Computed values

Crystal & Symmetry & System & Method & Remark & Result & experiment \\
\hline
Ca1 Ni1 Rh1 Si2 & I$\bar{4}$m2 & (1 0 0) face, d$_{slab}$ = 5.9 Å & DFT (r2SCAN) & - & density of states within about 0.2 eV of the Fermi level 0.492 states/eV per atom & - \\
BeZn2Te3 & - & (100) film, about 8 Å thick ({110} on the underlying cubic axes), with Se for the outermost Te & DFT (PBEsol) & - & computed smallest direct gap 1.685 eV & - \\
CuAuSn & I4/mmm & (100) surface, 8.2 Å film & DFT (LDA) & doubtful: the k-mesh, or the interpolation on it, may be too coarse & work function 4.56 eV & - \\
H1 I1 Se1 Zr1 & R3m & free-standing 2D crystal, number of layers: 2 & HLE16 & doubtful & electron affinity 4.21 eV & - \\
Pd2AuCuSn4 & - & (10-10) film, about 11 Å thick, with Pb for the outermost Sn & DFT (PBEsol) & - & work function 3.92 eV & - \\
Bi2S2Se & R-3m & sheet, 1 layer & rVV10 & - & computed band gap 1.03 eV & - \\
Sc3Ta2NbC6 & - & (010) film, about 14 Å thick ({11-20} on the underlying hexagonal axes) & DFT (PBEsol) & - & computed band gap 0.00 eV & - \\
Al5 Au1 Pt1 Sr1 & Imm2 & - & hybrid DFT (HSE06) & - & density of states within about 0.2 eV of the Fermi level 0.220 states/eV per atom & - \\
VPt3Se8 & P2/m & neutral Pt-on-Se antisite (site 1 of 4), 24-atom cell, from the pure elements & r2SCAN+rVV10 & doubtful: it includes the strain energy of another functional's geometry & formation energy 1.47 eV & - \\
Nb8 Ni1 & I4/mmm & (1 0 0) face, d$_{slab}$ = 14.3 Å & HISS & doubtful: it includes the strain energy of another functional's geometry & surface energy 2.78 J/m2 & - \\
Sc2SbTe & P4/mmm & (110) surface, 14.5 Å film & hybrid DFT (HSE06) & doubtful: it includes the strain energy of another functional's geometry & surface energy 0.45 J/m2 & - \\
cuprous oxide & Cmcm & (1 0 0) face, d$_{slab}$ = 5.5 Å & DFT (r2SCAN) & - & surface energy 1.06 J/m2 & - \\
Si2 Ta2 Ti1 & P4/mbm & Sb$_{\mathrm{Si}}$, 1/12 substitution & r2SCAN+SOC & - & density of states within about 0.4 eV of the Fermi level 0.402 states/eV per atom & - \\
Al1 Mo2 Ti3 & P4/mmm & - & hybrid DFT (HSE06) & - & density of states within about 0.4 eV of the Fermi level 0.760 states/eV per atom & - \\
Ag1 As4 Cu1 Na10 & P2/m & - & PET-OMat-S (machine-learned potential) & - & shear modulus (Hill average) 11.97 GPa; Young's modulus (Hill average) 30.94 GPa; highest zone-centre vibration of the computed cell 273.7 cm⁻¹; energy of mixing from Na5AgAs2 and Na5CuAs2 in the R-3m structure 1.373 meV/atom; Poisson's ratio (Hill average) 0.292; longitudinal speed of sound in a polycrystal 3.650 km/s & - \\
Mn1 Sb1 Ti1 & Pnma & (0 1 0) face, d$_{slab}$ = 3.8 Å & DFT (LDA) & doubtful & work function 4.10 eV & - \\
B2 RuAl & Pm-3m & - & LDA (VWN) & - & density of states within about 0.4 eV of the Fermi level 0.765 states/eV per atom & - \\
AlB2-type hafnium diboride & P6/mmm & Nb$_{\mathrm{Hf}}$, 1/8 substitution & PBEsol+DMFT & - & largest lasting moment of a d shell in the paramagnet 0.107 μB; largest instantaneous moment of a d shell 1.675 μB & - \\
Ag2 Si1 Te3 & Imm2 & (0 1 0) face, d$_{slab}$ = 19.4 Å & SCAN & doubtful: it includes the strain energy of another functional's geometry & surface energy 0.19 J/m2 & - \\
Ga1 S6 Y3 & Cmc2$_{1}$ & Sn$_{\mathrm{Ga}}$, 1/4 substitution & TM & - & net spin moment of the cell 1 μB; largest spin moment on one atom 0.195 μB & - \\
TiAl2 & Cmmm & Co substituting for Al (site 3 of 3), 1 in 24 & HISS & - & density of states within about 0.4 eV of the Fermi level 0.344 states/eV per atom & - \\
Nb1 Ru6 Ti5 & Immm & - & DFT (r2SCAN) & - & lattice constant a 4.360 Å; lattice constant b 6.166 Å; lattice constant c 13.07 Å & - \\
Cu2 S5 Sb2 & - & free-standing 2D crystal & DFT (r2SCAN) & - & density of states within about 0.4 eV of the Fermi level 0.541 states/eV per atom & - \\
B-vanadium pentoxide & - & - & hybrid DFT (HSE06) & - & computed band gap 2.54 eV & V2O5 (Pmmn): band gap = 2.3 eV \\